Computed values

[B2GP-PLYP-D3(BJ)//ωB97X-D3(BJ)] gas-phase dissociative ionization e⁻ + InH2(OiPr) → InH(OiPr) + H⁺ + 2 e⁻ (remark: not checked against measurements): 0 K thermochemical threshold energy = 16.41 eV
[scalar-relativistic r2SCAN] an isolated pair of neutral Zr and Pd atoms, lowest electronic state found, spin-unrestricted (remark: spin-contaminated, so the true ground state's may differ): net number of unpaired electrons at 0.4 Å = 0.00, net number of unpaired electrons at 0.45 Å = 0.00, net number of unpaired electrons at 0.7 Å = 2
[RPBE//rev-vdW-DF2] adsorbed MoOI on the Mo–Si-terminated t-MoSi2(110) surface (t = tetragonal) (remark: the same calculation in rev-vdW-DF2 missed its lab check): E_ads (negative if bound) = -4.23 eV, reaction energy to form it from solid molybdenum and gaseous HI, H2O and H2 = -1.52 eV
[HSE06] wurtzite AlN with Mg on 25% of the cation sites and Hf on 25% of the cation sites, stress-free, one quasi-random Al24Mg12Hf12N48 cell, single domain (remark: not checked against measurements): piezoelectric coefficient e33 = 3.31 C/m², piezoelectric coefficient e31 = -0.72 C/m², piezoelectric coefficient e15 = -0.23 C/m², substrate-clamped piezoelectric coefficient (e31,f) = -3.46 C/m²
[transition-state theory on optB88-vdW//r2SCAN+rVV10 (no better than guessing on published processes)] clean Mo(110) vs. amorphous SiO2 with 4.1 OH/nm², initial uptake of bis(tert-butylimido)bis(dimethylamido)molybdenum after the inhibitor butanal (100 Pa; a layer with a one-molecule gap in each cell wherever it stays), precursor partial pressure 10 Pa (remark: r2SCAN+rVV10 missed its lab check on sticking probabilities; first steps on ideal surfaces, not a film's selectivity; one patch of a glass that a learned potential made; the slab has a lower form; this approach missed its lab check on selectivity; uptake on Mo(110) may be too low; uptake on SiO2 may be too high): orders of magnitude by which uptake on Mo(110) is faster than on SiO2 at 150 °C = -59.4, orders of magnitude by which uptake on Mo(110) is faster than on SiO2 at 250 °C = -50.2, orders of magnitude by which uptake on Mo(110) is faster than on SiO2 at 350 °C = -43.9
[r2SCAN-D4/SMD//B3LYP-D4 with no outer waters and a literature proton hydration energy] the aqueous equilibrium [VOF4(H2O)]⁻ ⇌ [VOF4(OH)]²⁻ + H⁺ (remark: the same calculation in ωB97M-V/SMD missed its lab check; the method's mean absolute error on like measurements is 4.0 log units): acidity constant pK_a at 25 °C = 13.4
[RPBE] the Σ5 (430)/(100)[001] asymmetric tilt grain boundary in fluorite NiSi2 (remark: not checked against measurements): work of separation per unit area = 1.44 J/m²
[HSE06] diamond cubic Si (Fd-3m), Ca migration by the interstitial mechanism, path: the lowest for long-range travel, charge +2 (remark: the same calculation in r2SCAN missed its lab check): activation volume for migration (positive when the barrier increases with pressure) = 3.5 Å3, strain derivative of the migration barrier for biaxial strain in the (001) plane (tensile positive) = -27 meV/%, minimum strain derivative of the migration barrier over orientations, uniaxial stress along [110] (tensile strain positive) = -74 meV/%, upper limit over orientations of the slope of hopping barrier versus tensile strain, uniaxial loading along [110] = 49 meV/%
[PBEsol ΔSCF on r2SCAN+rVV10 geometries] (101) face of alpha-cristobalite SiO2 carrying 4.9 hydroxyls per square nanometre as single silanols, Ga atom (bonded to O of the surface) of reacted GaMe (split into GaHO (with OH from the slab, with no bond to the surface) and CH3 (on Si)), 0.61 nm⁻² coverage (remark: not checked against measurements; other products may be lower): core-level Ga 2p3/2 binding-energy shift (relative to Ga bonded to C in gaseous GaMe) = -0.43 eV
[rev-vdW-DF2] the reaction AlCl2* → AlCl* + Cl* on Mo(111) (remark: this method missed its lab check): activation energy (Ea) relative to the adsorbed reactant state = 0.16 eV
[r2SCAN] Cu (Fm-3m), interstitial P (P_i) diffusion (remark: not checked against measurements): migration energy for three-dimensional diffusion excluding zero-point energy = 0.63 eV, migration energy for three-dimensional diffusion including zero-point energy = 0.61 eV
[a collision-limit estimate on r2SCAN-D4//PBE0-D3(BJ)] gas-phase reaction AlCl3(PH3) → AlCl3 + PH3 (remark: not checked against measurements): common logarithm of an upper bound on the high-pressure-limit rate constant in s⁻¹ at 200 °C = 8.3, common logarithm of an upper bound on the high-pressure-limit rate constant in s⁻¹ at 300 °C = 9.8, common logarithm of an upper bound on the high-pressure-limit rate constant in s⁻¹ at 400 °C = 10.9
[LAK on r2SCAN geometries] low-density a-InGaZnO4 model with ρ = 5.24 g·cm⁻³, Ga atom (bonded to 4 O; 2.41 Å from the defect) at interstitial H (charge -1; as a hydroxyl; nearest metals Ga at 2.4 Å, Zn at 2.5 Å, Ga at 2.6 Å, Zn at 2.6 Å and Zn at 3.0 Å) (remark: such values missed their lab check; a learned potential made the glass; metals trap two of the electrons, and in HSE06 such forms are almost never as stable as charge +1; includes a lasting rearrangement of the glass): ⁷¹Ga NMR quadrupolar coupling parameter C_Q = 36.2 MHz
[LAK on r2SCAN geometries] amorphous In-Ga-Zn oxide (In:Ga:Zn = 1:1:2), O atom (bonded to 4 In; 2.86 Å from the defect) at an O vacancy holding two H (charge 0; as two H on metals; the missing O was bonded to 2 In and 2 Zn; nearest metals Zn at 1.8 Å, In at 2.2 Å, In at 2.4 Å, Zn at 3.0 Å and Ga at 3.4 Å) (remark: such values missed their lab check; a learned potential made the glass; the sign means little, as η is near 1): C_Q (e²qQ/h) of ¹⁷O = 0.97 MHz
[B3LYP-D4/C-PCM with no outer waters] [Ru(C2H3N3)(H2O)5]3+ in water, octahedral, doublet, ligand bound by 1 ring N, protonated at ring N; ligand, in any protonation state: 1,2,3-triazole: bond length d(Ru–N) to the ligand's ring donor atom = 2.019 Å, shortest Ru–OH2 bond length = 2.026 Å, longest Ru–OH2 bond length = 2.092 Å
[HSE06 ΔSCF on r2SCAN geometries] amorphous In2O3, O atom (neighbours In at 2.04 Å (which has 6 O), In at 2.05 Å (5 O), In at 2.09 Å (5 O); 2.89 Å from the defect) at an O vacancy holding one H (charge +1; as H on metal; the missing O was bonded to 4 In; nearest metals In at 1.8 Å, In at 2.6 Å, In at 2.6 Å, In at 3.6 Å and In at 3.6 Å) (remark: not checked against measurements; a learned potential made the glass; includes a lasting rearrangement of the glass; without the cell's charged background, about 0.2 eV higher per unit of positive charge): O 1s core-level binding energy shift relative to the O average in the defect-free film = -0.40 eV
[harmonic transition-state theory on rev-vdW-DF2] dissociation of adsorbed cyclo[CH(SiCl2)CHCHCHCH] into adsorbed Cp and SiCl2 on the Si-terminated C49-TiSi2(021) surface (lattice parameters a < c < b) (remark: this method missed its lab check on barriers): log10 of the forward rate constant in s⁻¹ at 200 °C = 7.0, log10 of the forward rate constant in s⁻¹ at 300 °C = 8.2, log10 of the forward rate constant in s⁻¹ at 400 °C = 9.1, lg(k_rev/s⁻¹) at 300 °C, site-normalised, unit coverages = 7.4
[r2SCAN+rVV10] vacuum-separated Hf0.5Zr0.5O2 (010) slab containing 6 cation planes and constructed from the non-centrosymmetric orthorhombic structure (space group Pca2_1), polar axis c, Hf and Zr in alternate planes, in-plane lattice relaxed, with areas as cut, bare (remark: not checked against measurements; the k-mesh can miss a band edge): electron affinity from the bulk CBM, averaged over both surfaces = 3.24 eV
[PBE0-D3(BJ)//ωB97X-D3(BJ)] gas-phase dissociative ionization e⁻ + SnHMe → SnH + CH3⁺ + 2 e⁻ (remark: not checked against measurements): 0 K thermochemical threshold energy = 12.25 eV
[r2SCAN on r2SCAN+rVV10 geometries] Ru(0001), with a quarter layer of O in hcp hollows (2×2), surface Ru atom (bonded to O and 9 Ru, and to O of the adsorbate; 1.1 Å below the adsorbate-free surface's top heavy atom) beside intact adsorbed Si(OEt)4, coverage 0.99 per nm²: ground-state Bader charge of Ru = 0.32 e, Bader atomic charge q(Ru) in the core-hole final state, hole charge counted = 0.01 e
[r2SCAN] Al (Fm-3m), stretched along [111] with all other stress components relaxed to a constant 8 GPa hydrostatic pressure, stress and strain in excess of their hydrostatic values (remark: past the first instability in r2SCAN): enthalpy change ΔH at a tensile strain of 20% = 208.3 meV per atom, enthalpy change ΔH at a tensile strain of 22.5% = 249.6 meV per atom, enthalpy change ΔH at a tensile strain of 25% = 291.8 meV per atom, enthalpy change ΔH at a tensile strain of 27.5% = 334.4 meV per atom, enthalpy change ΔH at a tensile strain of 30% = 377.0 meV per atom, enthalpy change ΔH at a tensile strain of 32.5% = 419.1 meV per atom
[r2SCAN] amorphous In-Ga-Zn oxide (In:Ga:Zn = 1:3:2), O atom (bonded to 2 In and 1 Ga; 3.43 Å from the defect) at an O vacancy holding two H (charge +2; as one H on metal and a hydroxyl; the missing O was bonded to 2 Ga and 1 Zn; nearest metals Ga at 1.7 Å, Zn at 1.9 Å, Ga at 2.5 Å, Ga at 3.1 Å and In at 3.5 Å) (remark: such values missed their lab check; a learned potential made the glass): C_Q (e²qQ/h) of ¹⁷O = 5.40 MHz, EFG asymmetry parameter η = 0.25
[optB88-vdW//rev-vdW-DF2] CH2C(CH)OH* → CH2COH* + CH* on Ir(111) (remark: the same calculation in rev-vdW-DF2 missed its lab check): activation energy (Ea) relative to the adsorbed reactant state = 0.58 eV
[r2SCAN-D4//ωB97X-D3(BJ)] gas-phase negative ion formation via e⁻ + CBr2I → CBrI⁻ + Br (remark: not checked against measurements): 0 K thermochemical threshold energy = 0.29 eV
[harmonic transition-state theory on rev-vdW-DF2] Ru(PF3)3(ads) → Ru(PF3)2(ads) + PF3(ads) on RuAl(100) with Al termination (remark: this method missed its lab check on barriers; an adsorbate has partly split; the barrier may be too low, as DFT didn't follow the whole path): lg(k_rev/s⁻¹) at 300 °C, site-normalised, unit coverages = 0.2
[ωB97M-V//ωB97X-D3(BJ)] the gas-phase dissociative ionization e⁻ + MoO2Cl2(NHMe2) → MoO2Cl2 + HNMe2⁺ + 2 e⁻ (remark: not checked against measurements): 0 K thermochemical threshold energy = 9.13 eV
[PBE0-D3(BJ)//ωB97X-D3(BJ)] gas-phase dissociative electron attachment e⁻ + RhMe → Rh⁻ + CH3 (remark: not checked against measurements; a ground state's spin is unsure; an atom's spin-orbit lowering may be too small): 0 K thermochemical threshold energy = 1.42 eV
[HSE06-D3//r2SCAN+rVV10] atomic O adsorbed on bare anatase TiO2(101), coverage 0.86 per nm² (remark: not checked against measurements): adsorption energy E_ads (negative = exothermic) = -1.84 eV, adsorption energy referenced to half a gas-phase O2 molecule = 0.87 eV
[scalar-relativistic MP2] an isolated pair of neutral Ru and Bi atoms, lowest electronic state found, relative to the separate atoms (remark: not checked against measurements): interaction energy at a separation of 1 Å = 311.6 eV, interaction energy at a separation of 1.1 Å = 202.6 eV
[ωB97X-D3(BJ)] H + PtCl2(CO)2 → HCl + PtCl(CO)2 (abstraction, gas phase): doublet TS entropy relative to isolated reactants (T = 298 K, p = 1 bar) = -83.3 J/(mol K), ZPE correction to the doublet barrier height measured from the isolated reactants = 11.1 kJ mol⁻¹
[PBE0-D3(BJ) on r2SCAN+rVV10 geometries] Y2Si2O7 in the amorphous state, reaction Si-O + H2O → Si-OH + H-O of one molecule with one Si-O bond, at one 1.62 Å bond chosen for a low-energy saddle point, where the Si under attack has 4 O neighbours and the leaving O has 1 Si and 2 Y, its other bonds lying at 94° and 126° to this one (remark: a learned potential made the glass; the attacked bond doesn't fully break): calculated Γ-point band gap of the cell at the transition state = 6.53 eV, calculated Γ–Γ gap of the periodic cell in the product configuration = 6.59 eV
[PBEsol ΔSCF on r2SCAN+rVV10 geometries] amorphous HfO2 with 6.7 F atoms/nm², Cl atom (bonded to Hf of the surface) of reacted MoO2Cl2 (split into ClMoO2 (on Hf and O) and Cl (on Hf)), 0.84 nm⁻² coverage (remark: its lab check passed, but had no case like this; one small patch, and a learned potential made the glass; the surface is metastable, as it has a lower form; other products may be lower): Cl 2p3/2 XPS binding energy referred to the vacuum level of the surface before adsorption and calibrated to a single measured peak = 203.54 eV